DFT results

## V2In3 (C2/m, No. 12)
PBEsol results
density of states within about 0.2 eV of the Fermi level: 0.585 states/eV per atom
shear modulus (Hill average): 40.37 GPa
Young's modulus (Hill average): 105.8 GPa
Poisson's ratio (Hill average): 0.310
longitudinal speed of sound in a polycrystal: 4.295 km/s
transverse speed of sound in a polycrystal: 2.252 km/s